{"compound": "C-site N near the boundary between SiO2 and polar-face 4H-SiC", "system": "in 4H-SiC, 3.9 Å from Si-face SiO2/4H-SiC(0001) interface 1, site coordinated by 4 Si", "method": "hybrid DFT (HSE06)", "remark": "one site in one model; a metastable level; a charge may be bound only by the small cell; this method missed its lab check; includes rebonding", "optical transition level for charge -1 → 0 above EV of 4H-SiC [eV]": 2.38, "relaxation energy after the vertical transition from charge -1 to 0 [eV]": 0.70, "offset ΔQ of the potential energy minima in the configuration coordinate diagram, 0/-1 [amu^½ Å]": 4.6}